Within G0W0@HSE06, spinel zinc gallate (Fd-3m) (start: HSE06) is found to have a least direct gap by G0W0 from HSE06 of 5.67 eV and an excess of the least direct gap over the band gap by G0W0 from HSE06 of 0.21 eV.
β-BaZn2As2 (I4/mmm) (start: HSE06) was studied in G0W0@HSE06, where its least direct gap by G0W0 from HSE06 equals 1.05 eV and its excess of the least direct gap over the band gap by G0W0 from HSE06 equals 0.46 eV.